According to HSEsol, a neutral interstitial H atom (Hᵢ) in rhombohedral Sc₄Pt₃Ag (R3̄m) (32-atom host supercell) has a density of states within about 0.4 eV of the Fermi level of 0.465 states/eV per atom.
According to DFT (r2SCAN), La2MnPt3As4 (P-4m2) (remark: not the ground state) has a density of states within about 0.4 eV of the Fermi level of 0.341 states/eV per atom, a spin polarisation near the Fermi level of -11.82 % and a largest spin moment on one atom of 4.056 μB.
At the r2SCAN+SOC level, orthorhombic La₄Pt₂Pd₆Al₇Ni (Amm2) (middle pair) shows a density of states within about 0.4 eV of the Fermi level of 0.672 states/eV per atom.
At the r2SCAN+rVV10 level, a neutral interstitial N atom (Nᵢ) in tetragonal ZrIrPt₂ (P4/mmm) (32-atom host supercell) shows a density of states within about 0.4 eV of the Fermi level of 0.465 states/eV per atom.